compound, space group, case, expt., theory, remark, result
orthorhombic Hg2Mg5S4Se4Zn, Imm2, -, -, PBEsol, -, mean atomic volume 24.5 Å³/atom
trigonal tungsten molybdenum nitride WMoN2, P3m1, "substitutional Hf impurity at the W site (site 2 of 2), substitution level 1/8", -, r2SCAN, doubtful: it includes the strain energy of another functional's geometry, substitution energy -2.77 eV
hexagonal diamond elemental tin(10-10), P6_3/mmc, 11.9 Å layer with hydrogen surface passivation, -, r2SCAN, -, ionisation energy 4.56 eV
EuGe2-type calcium disilicide, -, "neutral Ca monovacancy, in the calcium-rich limit, using a cell of 27 atoms", -, r2SCAN, doubtful: it includes the strain energy of another functional's geometry, E_form 2.55 eV
Ru2GeSi, P21, "(100) surface, 4.8 Å film", -, PBE, -, surface formation energy 1.66 J/m^2
MgHg3Zn2O6, P3m1, "Ga substituting for Zn (site 2 of 2), 1 in 6", -, r2SCAN+rVV10, -, substitution energy -1.72 eV
C15 Ir2Sc, Fd-3m, "substitutional Pt impurity at the Ir site, x_Pt = 25%", -, PBEsol, -, average DOS within approximately ±0.4 eV of the Fermi level 0.852 states/eV per atom
PtIn2, Fm-3m, "Ir substituting for Pt, 1 in 8", -, r2SCAN, -, substitution energy 0.90 eV
tetragonal hafnium zirconate, P-42_1m, "neutral Hf-on-Zr antisite, 24-site supercell", -, HSE06, -, computed maximum gap around the Fermi energy 5.476 eV; computed E_gap (HOMO-LUMO) 5.476 eV
zinc-blende GeSi(110), F-43m, 9.8 Å layer with hydrogen surface passivation, -, PBEsol, -, ionisation energy 4.47 eV
CoNi2Si6, Immm, "neutral Ni interstitial, 36-atom cell", -, PBE, -, average DOS within approximately ±0.4 eV of the Fermi level 0.204 states/eV per atom
orthorhombic aluminum(III) oxide(010), Pnnm, 9.7 Å thick film, Al2O3 (amorphous): electron affinity = 3 eV, PBE+D3(BJ), -, electron affinity (EA) 4.14 eV
tetragonal samarium platinum silicide SmPtSi3(100), I4mm, 4.3 Å thick film, -, PBE, -, WF 4.30 eV
RuNi, R-3m, "(11-20) surface, 9.1 Å film", -, PBEsol, -, WF 4.62 eV
SSb4Se5, -, two-dimensional (2D) nanosheet, -, MACE-MPA-0 (machine-learned potential), -, mixing enthalpy ΔH_mix with respect to Sb2Se3 and Sb2S3 in the same 2D structure 0.930 meV atom⁻¹
hexagonal gallium monotelluride, P6_3/mmc, "two-dimensional (2D) nanosheet, 1-layer", GaTe (C2/m): ionisation energy = 4.95 eV, HSE06@PBE, -, ionisation energy 5.64 eV
tetragonal iron thiochromite, I4_1/amd, "substitutional Ti impurity at the Cr site, substitution level 1/8", -, PBEsol, -, lattice parameter along the a axis 6.860 angstrom; c 9.690 angstrom; average of the 6 shortest interatomic distances from the doping site 2.423 angstrom; atomic volume change ΔΩ/Ω0 0.027 %
trigonal GeSi2Sn(11-20), P3m1, 8.2 Å layer with hydrogen surface passivation, -, LDA, -, electron affinity (EA) 3.61 eV
rock-salt lead monotelluride, Fm-3m, "substitutional P impurity at the Te site, substitution level 1/16", -, PBE, -, substitution energy 1.76 eV
BN, P-6m2, "sheet, 3 layers", -, optB86b-vdW, -, cleavage energy 0.46 J/m^2
tetragonal tin silicide SnSi2(100), I4/mmm, 5.0 Å thick film, -, PBEsol, -, average nearest-neighbor distance ⟨dNN⟩ 2.607 angstrom; vertical distance between the film's topmost and bottommost nuclei 3.195 angstrom; shortest interatomic distance 2.451 angstrom
SnPtTe4, P2/m, "neutral Sn-on-Pt antisite, 24-atom cell, from the pure elements", -, PBE+D3(BJ), -, E_form 0.97 eV
monoclinic CuNiS2Se2, P2/m, -, -, PBEsol, -, heat of formation -0.21 eV atom⁻¹
MnFe6, C2/m, -, -, PBE, doubtful, average DOS within approximately ±0.2 eV of the Fermi level 1.259 states/eV per atom; spin polarization P close to the Fermi level 7.47 %; largest single-site spin moment (m_max) 1.797 Bohr magnetons
rock-salt NaBr, Fm-3m, -, "band gap = 7.5 eV (NaCl structure, approximate value)", HSE06@PBE, -, computed band gap Eg 5.17 eV
orthorhombic lutetium silver selenide LuAgSe2(001), P2_12_12_1, 20.1 Å thick film, -, r2SCAN, -, electron affinity (EA) 4.43 eV
trigonal scandium indium nitride Sc2InN3, P-3m1, "substitutional Hg impurity at the In site, +3% equibiaxial strain in (0001) ∥ cubic {111}, replacing 1 in every 4", -, r2SCAN, doubtful: it includes the strain energy of another functional's geometry, substitution energy 3.59 eV
monoclinic SSe3W2, P2/m, "two-dimensional (2D) nanosheet, thickness of 2 layers", -, PBE+D3(BJ), -, average nearest-neighbor distance ⟨dNN⟩ 2.471 angstrom; separation of the outermost nuclei along the surface normal 9.853 angstrom; mean spacing of neighbouring layers 6.392 angstrom
rhombohedral Al2CS, R3m, "substitutional Br impurity at the S site, substitution level 1/7", -, PBE, doubtful, total spin magnetic moment of the cell 0.104 Bohr magnetons; largest single-site spin moment (m_max) 0.002 Bohr magnetons
AlTaO4, Pbcn, "(010) surface, 11.3 Å film", -, PBE, doubtful: it includes the strain energy of another functional's geometry, surface formation energy 1.20 J/m^2
orthorhombic gadolinium yttrium germanide GdYGe2, Amm2, -, -, PET-OMat-S (machine-learned potential), -, mean atomic volume 23.5 Å³/atom
rhombohedral C2GeSi, R3m, "neutral Ge monovacancy, 28-site supercell", -, PBE, -, mean outward displacement of first-shell atoms from the defect site 0.193 angstrom; largest host-atom relaxation distance 0.195 angstrom